(101) surface of α-cristobalite SiO₂ with 4.9 Q³ silanols per nm², reaction O-W(NtBu)2(NMe2)* + H2 → O-WH(NtBu)2* + HNMe2 (co-reactant's ligand exchange; following O-H* + W(NtBu)2(NMe2)2 → O-W(NtBu)2(NMe2)* + HNMe2; the grafted W is bonded to one O of the surface), slab area 1.63 nm² per cell | rev-vdW-DF2//r2SCAN+rVV10 (remark: r2SCAN+rVV10 missed its lab check on barriers) | activation barrier (from the adsorbed state): 1.39 eV | transition-state energy (relative to the separated reactants): 1.30 eV | reverse barrier (from the adsorbed products): 1.50 eV